Computed values

Ti2Pd3NiGe3 (No. 38), (001)-plane biaxial strain: -1.5%
functional: PET-MAD-S 1.6 (machine-learned potential)
strain energy: 4.874 meV atom⁻¹
mean in-plane stress σ∥ (positive = tensile): -3.435 GPa

P3-NaVS2, under uniaxial strain of -1% in the [11-20] direction
functional: SevenNet-0 (machine-learned potential)
remark: not the ground state
strain energy: 0.278 meV atom⁻¹
uniaxial stress σ (positive in tension): -0.485 GPa

NiCu3Ru5 (No. 44), (001)-plane biaxial strain: +1%
functional: MACE-MPA-0 (machine-learned potential)
strain energy: 3.179 meV atom⁻¹
mean in-plane stress σ∥ (positive = tensile): 3.860 GPa

Ti3Al (P63/mmc), -0.5% biaxial strain in the (11-20) plane
functional: HSE06 hybrid DFT
strain energy: 0.586 meV atom⁻¹
mean in-plane stress σ∥ (positive = tensile): -1.110 GPa